Calculated properties

At the HSE06 on r²SCAN+rVV10 geometries level, a free-standing (111) film of 2 cation layers cut from monoclinic (P21/c) ZrO2 (with 4 H2O taken up on each face per 49 Å² cell) (remark: not checked against measurements; sensitive to the arrangement of H) shows an absolute vacuum-level difference between the two surfaces of 0.02 eV and a change in ionization potential relative to the bare film (from the bulk VBM, averaged over both surfaces) of -0.73 eV.
At the HSE06 on r²SCAN+rVV10 geometries level, a vacuum-separated Hf0.5Zr0.5O2 (010) slab containing 6 cation layers and constructed from the monoclinic structure (space group P21/c) (layered Hf/Zr ordering, 2 adsorbed NH3 per face, 27 Å² surface cell) (remark: not checked against measurements; sensitive to the arrangement of H) shows an absolute vacuum-level difference between the two surfaces of 0.08 eV and a change in ionization potential relative to the bare film (from the bulk VBM, averaged over both surfaces) of -3.49 eV.
At the PBEsol on r²SCAN+rVV10 geometries level, a polar o-phase (Pca21) HfO2 (110) film with 8 layers of metal ions and vacuum on both sides (polar along c, each face carrying 3 HCl per 36 Å² surface cell) (remark: not checked against measurements; some molecules are loosely bound and turn easily; sensitive to the arrangement of H) shows an absolute vacuum-level difference between the two surfaces of 0.19 eV.